DFT results

r2SCAN meta-GGA run on tetragonal PdAuGa₄ [I4₁/amd] finished: CIE 1976 lightness = 80, color coordinate a* = 10, CIELAB b* (+ yellow, − blue) = -5, CIELAB chroma C* = 12